Calculated properties

* Cr$_6$IrRh (Pm$\bar{3}$): RPA@r2SCAN ΔH$_{mix}$ relative to Cr$_3$Ir (Pm$\bar{3}$n) and Cr$_3$Rh (Pm$\bar{3}$n) 1.332 meV atom⁻¹